DFT results

tetragonal InZn$_2$Sb$_2$ [I4/mmm] (+1.2% biaxial strain parallel to (110)) was studied in HSE12s, where its DOS near E$_F$ (about ±0.2 eV) equals 0.290 states/eV per atom, its total energy per atom referenced to zero strain equals 1.261 meV/atom and its avg. in-plane stress (+ = tension) equals 0.619 GPa.
Within PET-OMat-S (machine-learned potential), AlGaS2Se [Cm] is found to have a heat of formation of -0.80 eV atom⁻¹.